Simulation summary

[r²SCAN molecular dynamics] H-terminated Si(110) with an additional 9.6 H per nm², recoil ejection of H from the surface, PKA: outermost H with 1 H–Si bond to the surface, E_PKA = 3.933 eV, direction: outward normal, cell: 1.25 nm², temperature: 0 K, one trajectory: maximum restoring force on the H atom = 3.07 eV/Å, vertical rise Δz of H at maximum force = 0.53 Å, polar emission angle as the H comes clear of the surface = 25 °, tangential kinetic energy of the hydrogen atom as it breaks free of the surface = 0.04 eV, instantaneous kinetic energy of the substrate atoms as the H breaks clear = 0.09 eV, largest slab-atom displacement at the moment the ejected H comes clear = 0.39 Å
[r²SCAN molecular dynamics] initially bare monoclinic HfO2(-111), then modified (added HBr: 0.8 per nm²), recoil ejection of H from the surface, kick along the outward normal to the H atom, which has 1 H-O bond to the surface and lies 0.39 Å below the highest atom, 1.31 nm² cell at 0 K, one trajectory after a recoil of 5.704 eV: maximum restoring force on the H atom = 5.38 eV/Å, vertical rise Δz of H at maximum force = 0.53 Å, polar emission angle as the H comes clear of the surface = 51 °, tangential kinetic energy of the hydrogen atom as it breaks free of the surface = 0.25 eV, instantaneous kinetic energy of the substrate atoms as the H breaks clear = 0.05 eV, largest slab-atom displacement at the moment the ejected H comes clear = 0.17 Å